DFT results

We ran ωB97M-V/SMD//B3LYP-D4 on the first transition state in the aqueous cleavage of the V-O bond of VO(OH)2-OVO(OH)2 (a cluster model of V2O5) by F⁻ (3 further explicit waters, etchant at 1 mol/L, a path on which the metal first binds the new group; at this point: V-F forms and H transfer) and found that its V-O WBO (bond to leaving group) is 0.87, its IAO atomic charge at the V centre is 1.49 e, its IAO partial charge of the leaving oxygen atom is -0.79 e and its Wiberg bond order of the V–F bond being formed is 0.14.